First-principles data

When lanthanum at the barium position in Ba2AsSe3Br in Pnma (4c site at fractional coordinates (0.16, 0.25, 0.69), growth optimized for forming this defect) is calculated with r²SCAN+rVV10 with HSE06 band edges, the defect formation energy ΔH_D,q (q = +1, E_F = E_V) is -0.53 eV and the defect formation energy ΔH_D,q (q = -1, E_F = E_V) is 3.35 eV.
When a (110)-oriented surface of ordered Cd0.5Zn0.5Te in I-42d (Te termination above CdZn, from the bulk band edges) is calculated with r²SCAN+rVV10, the IP is 5.44 eV.
When a (010)-oriented surface of perovskite BiSrO3 (O termination above O and SrO, from the bulk band edges) is calculated with HSE06, the electron affinity χ is 3.97 eV.
We ran r²SCAN on a neutral silicon vacancy defect in Hf5Si3 in P6_3/mcm (Si-rich limit) and found that its ΔE_f is 4.11 eV.